DFT-r2SCAN gives antiperovskite InSc3N a misfit strain for the best symmetry-preserving match to AlN(0001) of 1.4 %, a smallest commensurate supercell area on AlN(0001) with strain ≤ 2% of 33 Å², a misfit strain for the best simple symmetry-preserving match to AlN(0001) of 1.4 % and a strain ε at the optimal simple lattice match with AlN(0001) of 1.4 %.
DFT-r2SCAN gives Ga2Hf5C3 (#166) a misfit strain for the best symmetry-preserving match to AlN(0001) of 5.5 %, a smallest commensurate supercell area on AlN(0001) with strain ≤ 2% of 109 Å², a misfit strain for the best simple symmetry-preserving match to AlN(0001) of 5.5 % and a strain ε at the optimal simple lattice match with AlN(0001) of 5.5 %.